formula; space group; functional; result
ZrNiCuAl; F-43m; r2SCAN; "unscreened free-carrier plasma energy ħω_p 3.48 eV; energy of the lowest-lying plasmon 15.37 eV; interband absorption onset energy 0.43 eV; solar absorptivity of the opaque material 48 %; daylight transmission at 10 nm thickness 35 %; mean imaginary part of the interband dielectric function from 800 to 2500 nm 34"
ScAl3Ge3; R-3; r2SCAN; "unscreened free-carrier plasma energy ħω_p 2.14 eV; minimum Drude plasma frequency over polarization directions 1.87 eV; energy of the lowest-lying plasmon 15.75 eV; solar absorptivity of the opaque material 52 %; daylight transmission at 10 nm thickness 21 %; hyperbolic window width 0.00 eV"